* Sn10SSeTe8 in C2/m: PET-OMat-S (machine-learned potential) (remark: without LO-TO splitting) highest zone-center phonon frequency 158 cm-1
* Ga$_{2}$CuTe$_{4}$ in P-42m: DFT (PBEsol) formation energy -0.2 eV/atom
* Al$_{3}$VZr$_{2}$ in R-3m, AFM, alternating (0001) planes: DFT (PBEsol) net magnetic moment 0.0 μB/atom
* Cu$_{9}$Ni in Cm, under uniaxial strain of -3% in the [001] direction: DFT (PBEsol) volume 11 Å³/atom
* C4H4N6S2 in C2/c, at 2 GPa: MACE-MPA-0+D3(BJ) (machine-learned potential) (remark: doubtful: it relaxed to a cell whose proportions differ from the given one's by over 8%) lowest optical phonon at the zone centre (negative if imaginary) 28.19 cm⁻¹
* B$_{2}$S$_{2}$O$_{9}$ in C2, (001) plane strained biaxially by +1%: r²SCAN+rVV10 hole mass (harmonic mean over directions) 2.749 m_e
* AlW$_{6}$Mo in R-3m: EAM (force field) shear modulus (Hill average) 117.8 GPa, Young's modulus (Hill average) 306.0 GPa, elastic constant C11 415.4 GPa, elastic constant C12 174.9 GPa, elastic constant C13 170.5 GPa, elastic constant C33 415.2 GPa
* CrCs$_{2}$ClBr$_{5}$ in I4mm, AFM, alternating (110) planes: AM05 (remark: doubtful: it includes the strain energy of another functional's geometry) energy relative to the ferromagnetic start 25.10 meV per Cr atom
* Hf2Zr2Se7Te in Pm, +0.75% uniaxial strain along [100]: rev-vdW-DF2 volume 26 Å³/atom
* Pb4S3Te in C2/m: DFT (r2SCAN) mean distance from the Pb site to its 6 nearest neighbours 3.060 Å
* B2NSb, sheet: DFT (LDA) (remark: doubtful: the gap is so narrow that the bands may be crossed or inverted) theoretical smallest direct gap 0.055 eV
* InAgP$_{2}$SeS$_{5}$ in P1: PET-MAD-S 1.6+D3(BJ) (machine-learned potential) volume 22 Å³/atom
* dinickel germanide in P6$_{3}$/mmc: optB88-vdW volume 12 Å³/atom
* WMoAs2Br2 in P3m1, +2% biaxial strain parallel to (0001), zero out-of-plane strain: TASK theoretical smallest direct gap 0.918 eV
* MgSrBaS$_{2}$I$_{2}$ in Cmmm: PET-OMat-S (machine-learned potential) bulk modulus 31 GPa
* C$_{14}$H$_{14}$N$_{4}$O$_{4}$ in P-1: rVV10 lowest optical phonon at the zone centre (negative if imaginary) 64.04 cm⁻¹